## clean Cu(111) surface, reaction CoCp2 → Co(C5H5)* + C5H5* (CoCp2 = bis(cyclopentadienyl)cobalt) at a full inhibitor layer of aniline (bound by aniline → C6H6N* + ½ H2; 5.4 per nm²), less one molecule per cell,, 1.48 nm² cell, gas at 10 Pa
transition-state theory on r2SCAN+rVV10 results
remark: not checked against measurements; a surface atom is drawn up, over an unknown barrier; from a constrained structure, not a true saddle; with estimated vibrations
log10 of the prefactor of the reaction from the adsorbed state in s⁻¹ at 250 °C: 12.7
log10 of the surface reaction rate constant relative to the adsorbed state, k in s⁻¹, T = 250 °C: -23.6

## β-phase Si3N4(0001) covered by 6.0 OH and 6.0 NH per nm², reaction O-H* + HfCp2Me2 → O-Hf(C5H5)2Me* + CH4 (HfCp2Me2 = bis(cyclopentadienyl)dimethylhafnium), 1.50 nm² cell, gas at 10 Pa
transition-state theory on optB88-vdW//r2SCAN+rVV10 results
remark: not checked against measurements; the slab has a lower form
k_B T² d ln k_des/dT for the gaseous product at 250 °C: 0.14 eV
log10(k_des/s⁻¹) of the gaseous product at 250 °C: 11.9

## Na2In (space group C222_1), r2SCAN structure, axes a < c < b
LAK results
remark: its Fermi surface is small, so slight doping could change this greatly
ρλ along the a axis at constant λ: 219 ×10⁻¹⁶ Ω m²
ρλ along the b axis at constant λ: 250 ×10⁻¹⁶ Ω m²
(ρ₀λ)_c, constant mean free path: 201 ×10⁻¹⁶ Ω m²
ρ_0λ from the directionally averaged conductivity in the constant-mean-free-path approximation: 221 ×10⁻¹⁶ Ω m²

## amorphous mixed oxide of indium, gallium and zinc in the atomic proportions 2:2:1, O atom (bonded to 2 In and 2 Ga at 1.95 to 2.29 Å), defect-free, quenched sample 7
LAK on r2SCAN geometries results
remark: such values missed their lab check; a learned potential made the glass
NQCC C_Q for ¹⁷O: 3.24 MHz

## Si-N cleavage by F⁻(aq) + NH4⁺(aq) in Si(OH)3-N(SiH3)2 (SiN cluster model), 3 further explicit waters, etchant at 1 mol/L, its parts already together, associative path
ωB97M-V/SMD//B3LYP-D4 results
remark: this method missed its lab check
G_rel of the reactant complex (RC) at 25 °C, with the infinitely separated reactants set to zero: 15.2 kJ/mol
ΔG of TS1 for Si-F bond formation at 25 °C with respect to the separate reactants: 34.4 kJ/mol
ΔG(INT1, adduct) at 25 °C relative to separated reactants: 20.0 kJ/mol
G_rel of the 2nd TS (H transfer, 25 °C, reference: reactants at infinite separation): 56.8 kJ/mol
Gibbs free energy of the second intermediate (adduct) relative to the separated reactants at 25 °C: 38.1 kJ/mol
relative Gibbs energy of TS3 (Si-N scission and H transfer, 25 °C, separated reactants = 0): 41.0 kJ/mol

## reaction Al(CH3CH(CH2)CH3)2* → Al(CH3CH(CH2)CH3)* + CH3CH(CH2)CH3* on RhAl(110)
non-spin-polarized r2SCAN+rVV10//rev-vdW-DF2 in VASP results
remark: the same calculation in rev-vdW-DF2 missed its lab check; these minima needn't be the lowest
E_a,fwd (from the adjacent pre-TS minimum): 0.109 eV
reverse activation energy relative to the adjacent product-side local minimum: 0.196 eV

## Ni2Al3 (space group P-3m1), Ni self-interstitial
PBEsol + transition-state theory with r2SCAN vibrations results
remark: the same calculation in r2SCAN missed its lab check on diffusion in compounds; a lower path may exist
log₁₀ of the defect's own diffusivity parallel to c (cm²/s, not multiplied by defect concentration) at 300 °C: -41.8

## CoSi2 (cobalt disilicide) (space group Fm-3m), fluorite-type structure, in tension along [100], other stresses relaxed
r²SCAN results
remark: run without spin, though a magnetic state lies lower at the highest stress
interatomic distance for the most elongated Si–Si neighbor pair under 12.5% tensile strain: 2.988 Å

## wurtzite AlN with Sr on 8.33% of the cation sites and Si on 8.33% of the cation sites, stress-free, one quasi-random Al40Sr4Si4N48 cell, single domain
LDA results
remark: not checked against measurements
piezoelectric stress coefficient e33: 1.42 C/m2
piezoelectric stress coefficient e31: -0.49 C/m2
piezoelectric stress coefficient e15: -0.45 C/m2
e31,f: -0.97 C/m2

## vapor-phase MoCl2(NH2) splitting into neutral MoCl2 and NH2 fragments
ωB97M-V//ωB97X-D3(BJ) results
remark: not checked against measurements
BDE(0 K): 3.63 eV

## one Cr atom on free-standing monolayer h-BN with a single B vacancy, at 4% biaxial tension, at the transition state for passing through
r2SCAN+rVV10 results
distance of the atom from the monolayer mid-plane: 0.00 Å
Bader charge of Cr: 1.49 e
Hirshfeld magnetic moment of Cr: 2.79 μ_B
total spin magnetic moment: 3 μ_B
d_min(Cr–N): 1.79 Å
sheet deformation energy: 0.38 eV

## cubic diamond (carbon), substitutional Y dopant, neutral, 1 unpaired electron
r2SCAN + T-matrix and Boltzmann transport results
remark: this method missed its lab check; leaves out scattering by the defect's spin or reorientation; rough, as it's largely extrapolated to long waves; rough, as a distortion around the defect is nearly unstable
phononic thermal conductivity at 300 K with 1 × 10²¹ defects per cubic centimetre: 56.7 W/mK